First-principles data

| formula | system | functional | remark | result |
|---|---|---|---|---|
| the reaction Al(Cp)* → Al* + (Cp)* on Al-terminated RuAl(100) | - | r²SCAN+rVV10//rev-vdW-DF2 | the same calculation in rev-vdW-DF2 missed its lab check; DFT didn't follow the whole path | forward activation barrier from the adsorbed reactant 0.40 eV; transition-state energy referenced to the vapour-phase reactant -0.59 eV |
| reaction Ni(Cp)* → Ni(cyclo[CCHCHCHCH])* + H* on Ni/Si-terminated NiSi(111) | - | r²SCAN+rVV10//rev-vdW-DF2 | the same calculation in rev-vdW-DF2 missed its lab check; a much lower path may exist | forward activation barrier from the adsorbed reactant 1.61 eV |
| the reaction CH2C(O)CHCO* → CH2C(CH)O* + CO* on Rh(111) | - | r²SCAN+rVV10//rev-vdW-DF2 | the same calculation in rev-vdW-DF2 missed its lab check; the slab's lower magnetic state isn't used | forward activation barrier from the adsorbed reactant 0.91 eV |
| *HCHO → *HCO + *H on CoSi2(111) (Si-terminated) | - | RPBE//rev-vdW-DF2 | - | forward activation barrier from the adsorbed reactant 0.63 eV; transition-state energy referenced to the vapour-phase reactant 0.11 eV |
| conversion of the ring species cyclo[CH2CH2CH2CH2CH2CH2]* to cyclo[CH2CH2CH2CH2CH2CH]* with release of H* onto N/Ti-terminated TiN(100) | - | RPBE//rev-vdW-DF2 | the reactant is unbound in this method, so this means little | forward activation barrier from the adsorbed reactant 1.93 eV |
| the reaction Ru(dmpd)* → Ru(CH3C(CH)CHC(CH2)CH3)* + H* on Ru(10-15) | dmpd: 2,4-dimethylpentadienyl | rev-vdW-DF2 | this method missed its lab check | forward activation barrier from the adsorbed reactant 0.86 eV |
| reaction cyclo[CH(Si)CHCHCHCH]* → (Cp)* + Si* on Si-terminated C49-TiSi2(021) (axes a < c < b) | - | RPBE//rev-vdW-DF2 | - | forward activation barrier from the adsorbed reactant 0.84 eV |
| the reaction CH2CCHCCH2* → CH2CCHCCH* + H* on Al-terminated θ-CuAl2(001) | - | optB88-vdW//rev-vdW-DF2 | the same calculation in rev-vdW-DF2 missed its lab check | forward activation barrier from the adsorbed reactant 1.11 eV |
| Al(CH2CHCH2)Cl(ads) → Al(CH2CHCH2)(ads) + Cl(ads) on RhAl(110) with mixed Al/Rh termination | - | r²SCAN+rVV10//rev-vdW-DF2 | the same calculation in rev-vdW-DF2 missed its lab check | forward activation barrier from the adsorbed reactant 0.58 eV |
| dissociation of adsorbed AlI into adsorbed Al and I on Mo(110) | - | r²SCAN+rVV10//rev-vdW-DF2 | the same calculation in rev-vdW-DF2 missed its lab check | forward activation barrier from the adsorbed reactant 0.00 eV; transition-state energy referenced to the vapour-phase reactant -3.66 eV |
| transformation of surface-bound Mo(NH)Cl2 into surface-bound Mo(HCl)NCl on the Mo/N-terminated (001) facet of β-phase Mo2N | - | optB88-vdW//rev-vdW-DF2 | the same calculation in rev-vdW-DF2 missed its lab check; only an estimate, as no saddle converged | forward activation barrier from the adsorbed reactant 2.07 eV |
| *AlHCl2 → *AlCl2 + *H over W(110) | - | RPBE//rev-vdW-DF2 | the top lies below the separated reactants or products | forward activation barrier from the adsorbed reactant 0.09 eV; transition-state energy referenced to the vapour-phase reactant -2.05 eV |
| the reaction SiFCH3* → CH3* + SiF* on Si-terminated NbSi2(10-12) | - | RPBE//rev-vdW-DF2 | - | forward activation barrier from the adsorbed reactant 1.11 eV |
| H2* → 2 H* on the Al-terminated (110) surface of Al3Ta | - | r²SCAN+rVV10//rev-vdW-DF2 | the same calculation in rev-vdW-DF2 missed its lab check | forward activation barrier from the adsorbed reactant 1.01 eV; transition-state energy referenced to the vapour-phase reactant 0.95 eV |
| elementary step SiCl(CH3)3* + * → SiCl(CH3)2* + CH3* on Co(0001) | - | rev-vdW-DF2 | this method missed its lab check; the path may rise further; only an estimate, as no saddle converged; further bonds break past the saddle | forward activation barrier from the adsorbed reactant 0.96 eV; transition-state energy referenced to the vapour-phase reactant 0.41 eV |
| the reaction CH3CCH2* → CH2CCH2* + H* on Si-terminated NiSi2(111) | - | rev-vdW-DF2 | this method missed its lab check | forward activation barrier from the adsorbed reactant 0.97 eV |
| rearrangement of adsorbed Ta(NH2)F to adsorbed Ta(HF)(NH) on the N-terminated (10-11) surface of ε-TaN | - | optB88-vdW//rev-vdW-DF2 | the same calculation in rev-vdW-DF2 missed its lab check | forward activation barrier from the adsorbed reactant 2.55 eV |
| Al(CH2CHCH2)(CH3)2(a) → Al(CH3)2(a) + CH2CHCH2(a), CoAl(110), Al/Co termination | - | optB88-vdW//rev-vdW-DF2 | the same calculation in rev-vdW-DF2 missed its lab check; a bond is so stretched that an adsorbate may be little more than its pieces; only an estimate, as no saddle converged | forward activation barrier from the adsorbed reactant 0.05 eV |
| the reaction SiClCH3* → SiCH3* + Cl* on Cu(111) | - | rev-vdW-DF2 | this method missed its lab check | forward activation barrier from the adsorbed reactant 0.29 eV |
| CH3NHCHCH2(ads) → CH3NHCCH2(ads) + H(ads) on CoSi(100) with mixed Co/Si termination | - | optB88-vdW//rev-vdW-DF2 | the same calculation in rev-vdW-DF2 missed its lab check | forward activation barrier from the adsorbed reactant 0.91 eV; transition-state energy referenced to the vapour-phase reactant -0.85 eV |
| reaction AlH2(Cp)* → AlH(Cp)* + H* on Al/Ir-terminated IrAl(110) | - | rev-vdW-DF2 | this method missed its lab check; a bond is so stretched that an adsorbate may be little more than its pieces; the saddle has no imaginary mode on a rigid slab | forward activation barrier from the adsorbed reactant 0.24 eV |
| *CH2 → *CH + *H on Al3Ti(110) (Al-terminated) | - | r²SCAN+rVV10//rev-vdW-DF2 | the same calculation in rev-vdW-DF2 missed its lab check | forward activation barrier from the adsorbed reactant 0.68 eV |
| dissociation of adsorbed SiHCl into SiCl* and H* on Si-terminated t-WSi2(112) (tetragonal) | - | rev-vdW-DF2 | this method missed its lab check; the barrier may be too low, as DFT didn't follow the whole path | forward activation barrier from the adsorbed reactant 0.59 eV |
| *CCHCHC(C)O → *CCHCHCC + *O over Ir(211) | - | rev-vdW-DF2 | this method missed its lab check; the barrier may be far too high, as the path may not begin at the reactant's lowest pose | forward activation barrier from the adsorbed reactant 1.53 eV |
| dissociation of adsorbed CH2NCH2 into CH2NCH* and H* on Si-terminated t-MoSi2(112) (tetragonal) | - | rev-vdW-DF2 | this method missed its lab check | forward activation barrier from the adsorbed reactant 1.14 eV |
| elementary step CH3N(C)CHC* + * → CH3NC* + CHC* on Ni(111) | - | RPBE//rev-vdW-DF2 | - | forward activation barrier from the adsorbed reactant 1.30 eV |
| CH2N* → CH2* + N* step on the Al-terminated γ-TiAl(110) slab | - | RPBE//rev-vdW-DF2 | - | forward activation barrier from the adsorbed reactant 1.36 eV |
| HCO(ads) → CH(ads) + O(ads) on NiAl(110) with mixed Al/Ni termination | - | RPBE//rev-vdW-DF2 | - | forward activation barrier from the adsorbed reactant 0.80 eV |
| CH3C(CH)C(CH2)CH3(a) → CH3C(C)C(CH2)CH3(a) + H(a) on the (110) face of CsCl-prototype RuSi terminated by both Ru and Si | - | rev-vdW-DF2 | this method missed its lab check | forward activation barrier from the adsorbed reactant 0.61 eV |
| reaction Ni(EtCp)* → Ni(cyclo[C(CHCH3)CHCHCHCH])* + H* on Ni-terminated δ-Ni2Si(100) (axes b < a < c) | - | rev-vdW-DF2 | this method missed its lab check; the barrier may be too low, as DFT didn't follow the whole path | forward activation barrier from the adsorbed reactant 0.24 eV |
| the reaction Rh(CH2CHCH2)(CO)2* → Rh(CH2CCH2)(CO)2* + H* on Si-terminated MnP-type RhSi(011) (axes b < a < c) | - | rev-vdW-DF2 | this method missed its lab check; the barrier may be too low, as DFT didn't follow the whole path | forward activation barrier from the adsorbed reactant 1.81 eV; transition-state energy referenced to the vapour-phase reactant -1.02 eV |
| reaction cyclo[CH2CH2CH2CHCH]* → cyclo[CH2CH2CHCHCH]* + H* on Si-terminated TiSi(210) (axes b < c < a) | - | rev-vdW-DF2 | this method missed its lab check | forward activation barrier from the adsorbed reactant 0.71 eV; transition-state energy referenced to the vapour-phase reactant -0.14 eV |